Computed values

When an O atom (bonded to 2 In and 1 Ga; 3.70 Å from the defect) at interstitial H (charge +1; as a hydroxyl; nearest metals Ga at 2.4 Å, Zn at 2.4 Å, In at 3.1 Å, Ga at 3.3 Å and Ga at 3.3 Å) in amorphous InGaZnO<sub>4</sub> with a low mass density of 5.24 g cm⁻³ is calculated with LAK on r2SCAN geometries (remark: such values missed their lab check; a learned potential made the glass), the ¹⁷O C_Q is 4.58 MHz.